With HSE06 (partly with r2SCAN force constants) + T-matrix and Boltzmann transport, we obtain for Ga on Sn's site in rutile SnO2 (space group P42/mnm) (charge -1, no free-carrier scattering, 1e20 defects/cm³) (remark: the same calculation in r2SCAN missed its lab check on dopants that give free carriers) a mean inverse phonon lifetime at 1.5 THz from the defect mass difference alone of 0.13 ns⁻¹, a mean inverse phonon lifetime at 2 THz from the defect mass difference alone of 0.45 ns⁻¹, a mean inverse phonon lifetime at 3 THz from the defect mass difference alone of 3.0 ns⁻¹, a mean inverse phonon lifetime at 4 THz from the defect mass difference alone of 17 ns⁻¹, a mean inverse phonon lifetime at 6 THz from the defect mass difference alone of 31 ns⁻¹ and a mean inverse phonon lifetime at 8 THz from the defect mass difference alone of 22 ns⁻¹. Calculations on $\mathrm{Au_{Al}}$ in wurtzite AlN (space group P6$_{3}$mc) (q = -2, defect density 1×10²⁰ cm⁻³, without phonon-carrier scattering) with r2SCAN + T-matrix and Boltzmann transport (remark: this method missed its lab check on dopants that give free carriers; rough, as an atom is too loosely held to be harmonic) yield a mean inverse phonon lifetime at 2 THz from the defect mass difference alone of 8.9 ns⁻¹, a mean inverse phonon lifetime at 3 THz from the defect mass difference alone of 180 ns⁻¹, a mean inverse phonon lifetime at 4 THz from the defect mass difference alone of 510 ns⁻¹, a mean inverse phonon lifetime at 6 THz from the defect mass difference alone of 84 ns⁻¹, a mean inverse phonon lifetime at 8 THz from the defect mass difference alone of 56 ns⁻¹ and a mean inverse phonon lifetime at 12 THz from the defect mass difference alone of 76 ns⁻¹. Calculations on Zn on Ge's site in zinc-blende GeSi (space group F-43m) (ordered model, charge -2, no free-carrier scattering, 1e20 defects/cm³) with r2SCAN + T-matrix and Boltzmann transport (remark: this method missed its lab check on dopants that give free carriers; the real, disordered material conducts heat much less well) yield a mean inverse phonon lifetime at 0.5 THz from the defect mass difference alone of 9.7e-05 ns⁻¹, a mean inverse phonon lifetime at 1 THz from the defect mass difference alone of 0.0017 ns⁻¹, a mean inverse phonon lifetime at 1.5 THz from the defect mass difference alone of 0.0097 ns⁻¹, a mean inverse phonon lifetime at 2 THz from the defect mass difference alone of 0.041 ns⁻¹, a mean inverse phonon lifetime at 3 THz from the defect mass difference alone of 0.60 ns⁻¹ and a mean inverse phonon lifetime at 4 THz from the defect mass difference alone of 1.2 ns⁻¹. Calculations on H on O's site in β-Ga2O3 (space group C2/m) (threefold (two tetrahedral Ga neighbors) O site, charge +1, no free-carrier scattering, 1e20 defects/cm³) with r2SCAN + T-matrix and Boltzmann transport (remark: this method missed its lab check on dopants that give free carriers; the longest shear waves are probably too slow) yield a mean inverse phonon lifetime at 1 THz from the defect mass difference alone of 0.0033 ns⁻¹.